Computed values

* ZrCu2Al5 [No. 139]: r2SCAN meta-GGA atomic volume 15.0 Å³ per atom
* Zn4Se3S [No. 121]: r²SCAN+rVV10 atomic volume 21.6 Å³ per atom
* TaRuSi [No. 46]: r2SCAN meta-GGA atomic volume 14.5 Å³ per atom
* Ta2S9 [No. 2]: r²SCAN+rVV10 atomic volume 22.3 Å³ per atom